monoclinic LuSc₃C₂Cl₄ (Pm); HSE06+D3(BJ) (remark: doubtful); conduction-band effective mass: 0.57 m0
BiCrO3 (R-3c); HSE06 (remark: not the ground state); conduction-band effective mass: 0.44 m0
trigonal Ca₃Hf₂PbO₉ (P-3m1); r2SCAN; conduction-band effective mass: 0.49 m0
rhombohedral RbAgF₂ (R-3m); r2SCAN; conduction-band effective mass: 1.00 m0
trigonal Ge₃S₅Te (P31m); r²SCAN+rVV10; conduction-band effective mass: 0.32 m0
rhombohedral In₂Ga₃P₃As₂ (R3m); HSE06; conduction-band effective mass: 0.08 m0
tetragonal Cs₂AgCl₇ (I4/mmm); BEEF-vdW; conduction-band effective mass: 0.70 m0
CsLiCdS2 (I-4m2); r2SCAN; conduction-band effective mass: 0.28 m0
monoclinic barium pyrophosphate (Ba₂P₂O₇) (C2/m); BEEF-vdW; conduction-band effective mass: 0.54 m0
trigonal LiCu₃SSe (P3m1); LDA; conduction-band effective mass: 0.21 m0
Na2ZnGeTe4 (I-4); r2SCAN; conduction-band effective mass: 1.10 m0
K2SiF2Cl4 (C2/m); r2SCAN; conduction-band effective mass: 0.63 m0
hexagonal HfSiC₂ (P6₃mc); r2SCAN; conduction-band effective mass: 0.35 m0
trigonal NaLi₂YAs₂ (P-3m1); HSE06; conduction-band effective mass: 0.44 m0
cubic CsRb₂P (Fm-3m); r2SCAN; conduction-band effective mass: 0.19 m0
HgGa2SeTe3 (P1); PBEsol (remark: doubtful); conduction-band effective mass: 0.09 m0